Computed values

hybrid DFT (HSE06) run on monoclinic gallium(III) oxide, In_{Ga}–H_{i} center (remark: shallow levels aren't counted) finished: only stable charge = 1 e
hybrid DFT (HSE06) run on germanium, N_{Ge}–F_{i} center (remark: shallow levels aren't counted) finished: only stable charge = 0 e
hybrid DFT (HSE06) run on gallium arsenide, v_{Ga}–Li_{i} center (remark: the atom fills the vacancy; shallow levels aren't counted) finished: only stable charge = -2 e
hybrid DFT (HSE06) run on zinc oxide, Ga_{Zn}–Mg_{Zn} center (remark: shallow levels aren't counted) finished: only stable charge = 1 e
hybrid DFT (HSE06) run on InGaZnO4 (P2/m), F on O's site next to Mg on Zn's site, an ordered alloy (remark: shallow levels aren't counted) finished: only stable charge = 1 e
hybrid DFT (HSE06) run on 4H-silicon carbide (P63mc), B_{Si}–P_{C} center (remark: B_Si–P_C(0) can rearrange into a lower defect; shallow levels aren't counted) finished: only stable charge = 0 e
hybrid DFT (HSE06) run on α-tin monoxide (P4/nmm), F_{O}–K_{Sn} center (remark: shallow levels aren't counted) finished: only stable charge = 0 e